{"formula": "2×1-reconstructed Si(100) surface with each dimer atom capped by a single hydrogen atom", "case": "reaction Si-H* + SiH3(NSi2H6) → Si-NSi2H6* + SiH4 (ligand's swap with surface hydrogen), lateral cell size 1.18 nm²", "xc": "HSE06-D3(BJ)//r²SCAN+rVV10 with a CCSD(T) cluster correction", "remark": "not checked against measurements; the saddle covers only part of the step", "reaction barrier with respect to the adsorbed initial state [eV]": 1.77, "energy of the activated complex with the isolated reactants taken as zero [eV]": 1.19, "reverse barrier from the adsorbed products [eV]": 1.68, "overall kinetic barrier (largest E_later − E_earlier over all pairs of states, counting desorption) [eV]": 1.77}
{"formula": "a-SiO2 surface, OH coverage 4.1 nm⁻²", "case": "reaction O-H* + O-HfBr3* → (O)2HfBr2* + HBr (later ligand exchange; following O-H* + HfBr4 → O-HfBr3* + HBr; the grafted Hf is bonded to one O and one OH of the surface), lateral cell area of 1.45 nm²", "xc": "HSE06-D3(BJ)//r²SCAN+rVV10", "remark": "r2SCAN+rVV10 missed its lab check on barriers; one patch of a glass that a learned potential made", "activation energy Ea [eV]": 0.67, "reverse barrier from the adsorbed products [eV]": 0.24, "overall kinetic barrier for reaction and desorption (largest cumulative climb between any state and a later one) [eV]": 0.88}